Calculated properties

| formula | symmetry | case | theory | remark | result |
|---|---|---|---|---|---|
| ScPdIn2 | C2/m, no. 12 | Sn substituting for In (12-fold site), sublattice concentration 1/16 | r2SCAN+rVV10 | - | DOS near EF (about ±0.4 eV) 0.525 states/eV per atom |
| BaPdGa6 | P4/mmm, no. 123 | Li substituting for Pd, sublattice concentration 1/4 | DFT (r2SCAN) | - | DOS near EF (about ±0.4 eV) 0.293 states/eV per atom |
| ordered Hf0.5Zr0.5N | Pmmn, no. 59 | neutral Zr vacancy defect, simulation box of 32 atoms | r2SCAN+D3(BJ) | - | DOS near EF (about ±0.4 eV) 0.257 states/eV per atom |
| YAg2Si2 | I4/mmm, no. 139 | neutral N interstitial, simulation box of 25 atoms | r2SCAN+rVV10+SOC | - | DOS near EF (about ±0.4 eV) 0.224 states/eV per atom |
| HfIrGe | Pnma, no. 62 | - | DFT (r2SCAN) | - | DOS near EF (about ±0.4 eV) 0.505 states/eV per atom |
| ZrNiSi | Pnma | - | r2SCAN+rVV10 | doubtful: the average over energy may be far from the value at the Fermi level itself, and can even change the other way | DOS near EF (about ±0.4 eV) 0.426 states/eV per atom |
| NbNiSn | F-43m, no. 216 | - | HISS | - | DOS near EF (about ±0.4 eV) 0.673 states/eV per atom |
| La2AgBi | P4/mmm, no. 123 | - | DFT-PBEsol | - | DOS near EF (about ±0.4 eV) 0.880 states/eV per atom |
| Ca2Pt6Si3 | P31m | - | DFT (r2SCAN) | - | DOS near EF (about ±0.4 eV) 0.359 states/eV per atom |
| VMoPt14 | P4/mmm, no. 123 | neutral H interstitial, simulation box of 32 atoms | DFT (r2SCAN) | - | DOS near EF (about ±0.4 eV) 0.906 states/eV per atom; spin polarization around the Fermi energy 13.90 %; net spin magnetisation per cell 2.026 μ_B; highest spin moment of any atom 1.396 μ_B |
| NbV2Cr21 | C2/m, no. 12 | - | DFT (r2SCAN) | - | DOS near EF (about ±0.4 eV) 0.579 states/eV per atom; energy relative to the composition-weighted average of VCr7 and NbCr7 in their P4/mmm forms 3.240 meV/atom |
| V3RuCN | C2, no. 5 | - | rev-vdW-DF2 | doubtful: the average over energy may be far from the value at the Fermi level itself, and can even change the other way | DOS near EF (about ±0.4 eV) 0.688 states/eV per atom |
| Ti2Mn3Si | P63/mmc | - | PBEsol+SOC | - | DOS near EF (about ±0.4 eV) 1.166 states/eV per atom |
| FeGa | R-3m, no. 166 | Cu substituting for Fe (site 1 of 3), sublattice concentration 1/13 | hybrid DFT (HSE06) | - | DOS near EF (about ±0.4 eV) 0.277 states/eV per atom; spin polarization around the Fermi energy -17.68 %; net spin magnetisation per cell 29.99 μ_B; highest spin moment of any atom 2.904 μ_B |
| InAl5P3As3 | P3m1 | neutral In-on-Al antisite (site 3 of 5), 36-atom cell | BEEF-vdW | - | DOS near EF (about ±0.4 eV) 0.251 states/eV per atom |
| Ca5NbN4F2 | Amm2 | neutral Ca vacancy (4-fold site), 36-atom cell | DFT (r2SCAN) | - | DOS near EF (about ±0.4 eV) 0.082 states/eV per atom |
| Hf2Si | I4/mcm, no. 140 | W substituting for Si, sublattice concentration 1/8 | DFT (r2SCAN) | - | DOS near EF (about ±0.4 eV) 0.614 states/eV per atom |
| ZrAuGa | Pnma, no. 62 | - | r2SCAN+D3(BJ)-ATM | - | DOS near EF (about ±0.4 eV) 0.345 states/eV per atom |
| Y4SiAsS2 | P2/m, no. 10 | In substituting for Si, sublattice concentration 1/4 | DFT (r2SCAN) | - | DOS near EF (about ±0.4 eV) 0.249 states/eV per atom |
| MnCr2WO8 | Cmmm, no. 65 | neutral O vacancy defect (next to 1 Cr, 1 Mn and 1 W), simulation box of 24 atoms | hybrid DFT (HSE06) | not the ground state | DOS near EF (about ±0.4 eV) 0.000 states/eV per atom; net spin magnetisation per cell 18 μ_B; highest spin moment of any atom 3.435 μ_B |
| GeSbTe3 | P21/m, no. 11 | - | DFT (LDA) | - | DOS near EF (about ±0.4 eV) 0.518 states/eV per atom |
| Pd3Tl2Se2 | R-3m, no. 166 | S substituting for Se, sublattice concentration 1/8 | hybrid DFT (HSE06) | - | DOS near EF (about ±0.4 eV) 0.409 states/eV per atom |
| ordered SnS0.75Se0.25Te | P3m1, no. 156 | - | DFT (LDA) | - | DOS near EF (about ±0.4 eV) 0.349 states/eV per atom |
| Ti3VN4 | Cmmm, no. 65 | neutral vanadium-on-Ti antisite (site 1 of 2), simulation box of 32 atoms | mBEEF | - | DOS near EF (about ±0.4 eV) 0.517 states/eV per atom |